According to r2SCAN shifted to the HSE06 gap, Na2IrH2F8 in C2/m, No. 12 has a computed offset of the absorption onset above the band gap of 0.11 eV, a direct absorption edge (α = 10 μm⁻¹) of 5.69 eV, a direct absorption coefficient at 589 nm of 0.00 per μm and a maximum theoretical PV efficiency for a 0.5-micrometer-thick absorber (direct absorption only) of 2.6 %. According to r2SCAN shifted to the HSE06 gap, Na6ZnSn2 in C2/m, No. 12 has a computed offset of the absorption onset above the band gap of 0.56 eV, a direct absorption edge (α = 10 μm⁻¹) of 1.16 eV, a direct absorption coefficient at 589 nm of 60 per μm and a maximum theoretical PV efficiency for a 0.5-micrometer-thick absorber (direct absorption only) of 0.7 %. According to r2SCAN+U shifted to the HSE06 gap, V6O7F5 in P1, No. 1 has a computed offset of the absorption onset above the band gap of 0.13 eV, a direct absorption edge (α = 10 μm⁻¹) of 1.81 eV, a direct absorption coefficient at 589 nm of 23 per μm and a maximum theoretical PV efficiency for a 0.5-micrometer-thick absorber (direct absorption only) of 26.3 %. At the r2SCAN+rVV10 shifted to the HSE06 gap level, K8Sb2Te in Immm, No. 71 shows a computed offset of the absorption onset above the band gap of 0.21 eV, a direct absorption edge (α = 10 μm⁻¹) of 2.16 eV, a direct absorption coefficient at 589 nm of 8.6 per μm and a maximum theoretical PV efficiency for a 0.5-micrometer-thick absorber (direct absorption only) of 28.1 %. At the r2SCAN+U shifted to the HSE06 gap level, Na2USnCl8 in P2/m, No. 10 shows a computed offset of the absorption onset above the band gap of 0.60 eV, a direct absorption edge (α = 10 μm⁻¹) of 4.70 eV, a direct absorption coefficient at 589 nm of 0.00 per μm and a maximum theoretical PV efficiency for a 0.5-micrometer-thick absorber (direct absorption only) of 5.6 %. According to r2SCAN shifted to the HSE06 gap + spin-orbit coupling, CsKPo in P4/nmm, No. 129 has a computed offset of the absorption onset above the band gap of 0.22 eV, a direct absorption edge (α = 10 μm⁻¹) of 2.87 eV, a direct absorption coefficient at 589 nm of 3.5 per μm and a maximum theoretical PV efficiency for a 0.5-micrometer-thick absorber (direct absorption only) of 23.2 %. According to r2SCAN+rVV10 shifted to the HSE06 gap, Na4MgSi2Te6 in C2, No. 5 has a computed offset of the absorption onset above the band gap of 0.17 eV, a direct absorption edge (α = 10 μm⁻¹) of 3.09 eV, a direct absorption coefficient at 589 nm of 0.00 per μm and a maximum theoretical PV efficiency for a 0.5-micrometer-thick absorber (direct absorption only) of 7.8 %. According to r2SCAN+rVV10 shifted to the HSE06 gap, alpha-Ce(SO4)2·4H2O has a computed offset of the absorption onset above the band gap of 0.03 eV, a direct absorption edge (α = 10 μm⁻¹) of 2.82 eV, a direct absorption coefficient at 589 nm of 0.00 per μm and a maximum theoretical PV efficiency for a 0.5-micrometer-thick absorber (direct absorption only) of 8.1 %. At the r2SCAN shifted to the HSE06 gap level, Ba2AmZrO6 in P4/mmm, No. 123 shows a computed offset of the absorption onset above the band gap of 0.83 eV, a direct absorption edge (α = 10 μm⁻¹) of 4.53 eV, a direct absorption coefficient at 589 nm of 0.00 per μm and a maximum theoretical PV efficiency for a 0.5-micrometer-thick absorber (direct absorption only) of 1.9 %. According to r2SCAN+rVV10 shifted to the HSE06 gap, Rb2CeSm2Se6 in C2/m, No. 12 (remark: 4f levels left out) has a computed offset of the absorption onset above the band gap of 0.20 eV, a direct absorption edge (α = 10 μm⁻¹) of 2.57 eV, a direct absorption coefficient at 589 nm of 0.00 per μm and a maximum theoretical PV efficiency for a 0.5-micrometer-thick absorber (direct absorption only) of 15.9 %. According to r2SCAN shifted to the HSE06 gap, YbBi2O4Br in P4/mmm, No. 123 has a computed offset of the absorption onset above the band gap of 1.06 eV, a direct absorption edge (α = 10 μm⁻¹) of 4.56 eV, a direct absorption coefficient at 589 nm of 0.00 per μm and a maximum theoretical PV efficiency for a 0.5-micrometer-thick absorber (direct absorption only) of 2.8 %. At the r2SCAN+rVV10 shifted to the HSE06 gap level, SrTeSe2 in Cmc2_1, No. 36 shows a computed offset of the absorption onset above the band gap of 0.07 eV, a direct absorption edge (α = 10 μm⁻¹) of 2.09 eV, a direct absorption coefficient at 589 nm of 10 per μm and a maximum theoretical PV efficiency for a 0.5-micrometer-thick absorber (direct absorption only) of 28.1 %. At the r2SCAN shifted to the HSE06 gap level, LiAg3Pd3O8 in C2/m, No. 12 shows a computed offset of the absorption onset above the band gap of 0.21 eV, a direct absorption edge (α = 10 μm⁻¹) of 2.52 eV, a direct absorption coefficient at 589 nm of 5.3 per μm and a maximum theoretical PV efficiency for a 0.5-micrometer-thick absorber (direct absorption only) of 26.0 %. At the r2SCAN+rVV10 shifted to the HSE06 gap level, Li3DyEr2Te6 in C2/m, No. 12 (remark: 4f levels left out) shows a computed offset of the absorption onset above the band gap of 1.29 eV, a direct absorption edge (α = 10 μm⁻¹) of 2.95 eV, a direct absorption coefficient at 589 nm of 0.00 per μm and a maximum theoretical PV efficiency for a 0.5-micrometer-thick absorber (direct absorption only) of 3.1 %. According to r2SCAN shifted to the HSE06 gap, Hf2ZrPd4Sb4 in I-42m, No. 121 has a computed offset of the absorption onset above the band gap of 0.40 eV, a direct absorption edge (α = 10 μm⁻¹) of 1.72 eV, a direct absorption coefficient at 589 nm of 33 per μm and a maximum theoretical PV efficiency for a 0.5-micrometer-thick absorber (direct absorption only) of 20.2 %. At the r2SCAN+rVV10 shifted to the HSE06 gap level, C23H13NO2 in P2_1/m, No. 11 shows a computed offset of the absorption onset above the band gap of 0.04 eV, a direct absorption edge (α = 10 μm⁻¹) of 3.12 eV, a direct absorption coefficient at 589 nm of 0.00 per μm and a maximum theoretical PV efficiency for a 0.5-micrometer-thick absorber (direct absorption only) of 14.1 %. At the r2SCAN+U shifted to the HSE06 gap level, Na2TlFeO4 in P2/m shows a computed offset of the absorption onset above the band gap of 0.70 eV, a direct absorption edge (α = 10 μm⁻¹) of 3.72 eV, a direct absorption coefficient at 589 nm of 0.00 per μm and a maximum theoretical PV efficiency for a 0.5-micrometer-thick absorber (direct absorption only) of 2.3 %. At the r2SCAN+U shifted to the HSE06 gap level, Li4CoPtO6 in C2, No. 5 shows a computed offset of the absorption onset above the band gap of 0.20 eV, a direct absorption edge (α = 10 μm⁻¹) of 2.58 eV, a direct absorption coefficient at 589 nm of 0.00 per μm and a maximum theoretical PV efficiency for a 0.5-micrometer-thick absorber (direct absorption only) of 12.7 %. According to r2SCAN+rVV10 shifted to the HSE06 gap, BaLaAlTe4 in P2_1/m, No. 11 has a computed offset of the absorption onset above the band gap of 1.09 eV, a direct absorption edge (α = 10 μm⁻¹) of 2.78 eV, a direct absorption coefficient at 589 nm of 0.15 per μm and a maximum theoretical PV efficiency for a 0.5-micrometer-thick absorber (direct absorption only) of 8.4 %. At the r2SCAN+U+rVV10 shifted to the HSE06 gap level, TlCuMnCl6 in C2 shows a computed offset of the absorption onset above the band gap of 0.12 eV, a direct absorption edge (α = 10 μm⁻¹) of 1.48 eV, a direct absorption coefficient at 589 nm of 14 per μm and a maximum theoretical PV efficiency for a 0.5-micrometer-thick absorber (direct absorption only) of 29.7 %. According to r2SCAN+rVV10 shifted to the HSE06 gap, Ra2PbSe3 in Immm, No. 71 has a computed offset of the absorption onset above the band gap of 0.00 eV, a direct absorption edge (α = 10 μm⁻¹) of 2.59 eV, a direct absorption coefficient at 589 nm of 0.00 per μm and a maximum theoretical PV efficiency for a 0.5-micrometer-thick absorber (direct absorption only) of 12.3 %. According to r2SCAN+rVV10 shifted to the HSE06 gap, KNaIrCl6 in P-31c, No. 163 has a computed offset of the absorption onset above the band gap of 0.06 eV, a direct absorption edge (α = 10 μm⁻¹) of 1.51 eV, a direct absorption coefficient at 589 nm of 0.00 per μm and a maximum theoretical PV efficiency for a 0.5-micrometer-thick absorber (direct absorption only) of 24.9 %. According to r2SCAN+rVV10 shifted to the HSE06 gap, HfGeTe4 in Cmc2_1, No. 36 has a computed offset of the absorption onset above the band gap of 0.39 eV, a direct absorption edge (α = 10 μm⁻¹) of 1.58 eV, a direct absorption coefficient at 589 nm of 21 per μm and a maximum theoretical PV efficiency for a 0.5-micrometer-thick absorber (direct absorption only) of 20.1 %. According to r2SCAN shifted to the HSE06 gap, Na2OsO4 in P-62m, No. 189 has a computed offset of the absorption onset above the band gap of 0.16 eV, a direct absorption edge (α = 10 μm⁻¹) of 3.89 eV, a direct absorption coefficient at 589 nm of 7.0 per μm and a maximum theoretical PV efficiency for a 0.5-micrometer-thick absorber (direct absorption only) of 19.3 %.